Simulation summary

* aqueous [Ce(C4H4O6)(OH)(H2O)5], distorted pentagonal bipyramidal, doublet, ligand bound by 1 carboxyl O, protonated at alcohol O ×2; ligand, in any protonation state: L-tartrate: B3LYP-D4/C-PCM with no outer waters bond distance d(O–H) for the H with the most positive atomic charge 0.970 Å, vibrational ZPE 581.9 kJ/mol, cerium coordination number (CN) 7
* [Zn(C6H5N3)2(H2O)4]2+ (solvent: water), octahedral, singlet, ligand bound by 2 ring N, protonated at ring N ×2; ligand, in any protonation state: benzotriazole: B3LYP-D4/C-PCM with no outer waters bond distance d(O–H) for the H with the most positive atomic charge 0.971 Å, vibrational ZPE 826.8 kJ/mol, zinc coordination number (CN) 6
* [Y(H3SiO4)(OH)(H2O)6]⁺(aq), square antiprismatic, singlet, ligand bound by 1 O, protonated at O ×3; ligand, in any protonation state: silicate: B3LYP-D4/C-PCM with no outer waters bond distance d(O–H) for the H with the most positive atomic charge 0.971 Å, vibrational ZPE 534.9 kJ/mol, yttrium coordination number (CN) 8
* [Hf(C6H5O)(OH)5]²⁻ anion in water, octahedral, singlet, ligand bound by 1 phenolic O; ligand, in any protonation state: phenolate: B3LYP-D4/C-PCM with no outer waters bond distance d(O–H) for the H with the most positive atomic charge 0.966 Å, vibrational ZPE 403.1 kJ/mol, hafnium coordination number (CN) 6
* [Hg(CH2N5)2(H2O)2](aq), distorted seesaw, singlet, ligand bound by 2 ring N; ligand, in any protonation state: 5-aminotetrazolate: B3LYP-D4/C-PCM with no outer waters bond distance d(O–H) for the H with the most positive atomic charge 0.970 Å, vibrational ZPE 403.7 kJ/mol, mercury coordination number (CN) 4
* [Cu(C10H8N2)(H2O)4]2+ (solvent: water), octahedral, doublet, ligand bound by 2 ring N; ligand, in any protonation state: 2,2′-bipyridine: B3LYP-D4/C-PCM with no outer waters bond distance d(O–H) for the H with the most positive atomic charge 0.972 Å, vibrational ZPE 676.1 kJ/mol, copper coordination number (CN) 6
* [Ce(C4H5O6)(H2O)6]3+ in water, dodecahedral, singlet, ligand bound by 1 alcohol O and 1 carboxyl O, protonated at alcohol O and carboxyl O ×2; ligand, in any protonation state: L-tartrate: B3LYP-D4/C-PCM with no outer waters bond distance d(O–H) for the H with the most positive atomic charge 0.972 Å, vibrational ZPE 651.3 kJ/mol, cerium coordination number (CN) 8
* [AsO(PO4)(OH)]³⁻(aq), trigonal pyramidal, singlet, ligand bound by 1 phosphoryl O; ligand, in any protonation state: phosphate: B3LYP-D4/C-PCM with no outer waters bond distance d(O–H) for the H with the most positive atomic charge 0.998 Å, vibrational ZPE 83.2 kJ/mol, arsenic coordination number (CN) 3
* [Ba(C2HO4)(H2O)7]⁺(aq), tricapped trigonal prismatic, singlet, ligand bound by 2 carboxyl O, protonated at carboxyl O; ligand, in any protonation state: oxalate: B3LYP-D4/C-PCM with no outer waters bond distance d(O–H) for the H with the most positive atomic charge 0.985 Å, vibrational ZPE 518.4 kJ/mol, barium coordination number (CN) 9
* [Zr(C6H6NO6)(OH)(H2O)3](aq), dodecahedral, singlet, ligand bound by 1 amine N and 3 carboxyl O; ligand, in any protonation state: nitrilotriacetate: B3LYP-D4/C-PCM with no outer waters bond distance d(O–H) for the H with the most positive atomic charge 0.972 Å, vibrational ZPE 577.8 kJ/mol, zirconium coordination number (CN) 8
* [Y(H2PO4)2(H2O)6]⁺(aq), square antiprismatic, singlet, ligand bound by 2 phosphoryl O, protonated at phosphoryl O ×4; ligand, in any protonation state: phosphate: B3LYP-D4/C-PCM with no outer waters bond distance d(O–H) for the H with the most positive atomic charge 0.973 Å, vibrational ZPE 588.3 kJ/mol, yttrium coordination number (CN) 8
* aqueous [Ca(C2H4NO2)(OH)(H2O)5], capped trigonal prismatic, singlet, ligand bound by 1 carboxyl O; ligand, in any protonation state: glycinate: B3LYP-D4/C-PCM with no outer waters bond distance d(O–H) for the H with the most positive atomic charge 0.969 Å, vibrational ZPE 523.9 kJ/mol, calcium coordination number (CN) 7
* [Ni(C3H4N2)2(OH)(H2O)3]⁺(aq), octahedral, triplet, ligand bound by 2 ring N, protonated at ring N ×2; ligand, in any protonation state: pyrazole: B3LYP-D4/C-PCM with no outer waters bond distance d(O–H) for the H with the most positive atomic charge 0.971 Å, vibrational ZPE 608.1 kJ/mol, nickel coordination number (CN) 6
* [VO(HPO4)(H2O)4](aq), distorted octahedral, doublet, ligand bound by 1 phosphoryl O, protonated at phosphoryl O; ligand, in any protonation state: phosphate: B3LYP-D4/C-PCM with no outer waters bond distance d(O–H) for the H with the most positive atomic charge 0.972 Å, vibrational ZPE 345.3 kJ/mol, vanadium coordination number (CN) 6
* aqueous [Ba(C4H5O6)(H2O)8]⁺, tricapped trigonal prismatic, singlet, ligand bound by 1 carboxyl O, protonated at alcohol O ×2 and carboxyl O; ligand, in any protonation state: L-tartrate: B3LYP-D4/C-PCM with no outer waters bond distance d(O–H) for the H with the most positive atomic charge 0.971 Å, vibrational ZPE 763.4 kJ/mol, barium coordination number (CN) 9
* [Ce(C3H2O4)2(OH)(H2O)2]²⁻ anion in water, distorted pentagonal bipyramidal, doublet, ligand bound by 4 carboxyl O; ligand, in any protonation state: malonate: B3LYP-D4/C-PCM with no outer waters bond distance d(O–H) for the H with the most positive atomic charge 0.970 Å, vibrational ZPE 433.5 kJ/mol, cerium coordination number (CN) 7
* aqueous [Ag(C2HO4)(H2O)2], distorted T-shaped, singlet, ligand bound by 1 carboxyl O, protonated at carboxyl O; ligand, in any protonation state: oxalate: B3LYP-D4/C-PCM with no outer waters bond distance d(O–H) for the H with the most positive atomic charge 0.971 Å, vibrational ZPE 223.7 kJ/mol, silver coordination number (CN) 3